Calculated properties

CaCu5-type ThIr5(10-10) on an orthorhombic BaI2(001) substrate was studied in r2SCAN+rVV10 (remark: this method failed a lab check: work of separation), where its W_sep equals 1.12 J/m2.

the Ge0.875Si0.125–AlAs heterointerface on a (110) Ge substrate was studied in HSE06+SOC, where its valence band offset E_v(Ge0.875Si0.125) − E_v(AlAs) equals 1.182 eV, its calculated bandgap of Ge0.875Si0.125 equals 0.767 eV and its calculated bandgap of AlAs equals 1.967 eV.

the Ru2Si–In2AsP(001) interface was studied in r2SCAN with HSE06 band edges (remark: this method failed a lab check: a barrier's change between two contacts on one III–V crystal; this method failed a lab check: a barrier's change between two nitrides or other such compounds on Si or Ge), where its φ_Bn equals 0.03 eV and its φ_Bp equals 0.72 eV.

Ge occupying the Si site at the SiO2/Si(001) boundary, abrupt model (1.69·10¹⁴ at./cm²) was studied in HSE (remark: an idealized interface; this method failed its lab check), where its segregation energy from bulk Si equals -0.05 eV and its ΔV_dopant (electron energy, SiO2 − Si) equals -0.02 eV.

Within r2SCAN+rVV10 with HSE06 band edges, R-3m RbErO2(0001) on R3m ZrCl2(0001) (remark: 4f levels left out) is found to have a valence band offset E_v(RbErO2) − E_v(ZrCl2) of 0.29 eV and a conduction band offset E_c(RbErO2) − E_c(ZrCl2) of 4.01 eV.

cubic YSb(100) on a tetragonal BAsO4(100) substrate was studied in r2SCAN+rVV10, where its shortest distance across the interface equals 2.40 Å and its interfacial dipole equals -0.77 eV.

Within r2SCAN+rVV10, Ga(010) on diamond-type C(111) is found to have an interlayer distance at the interface of 1.94 Å.

hexagonal SrP(10-10) contacted by orthorhombic PtSi(101) was studied in r2SCAN+rVV10 with HSE06 band edges (remark: this method failed a lab check: a barrier's change between two metals on one substrate), where its φ_Bn equals 0.56 eV and its φ_Bp equals 0.57 eV.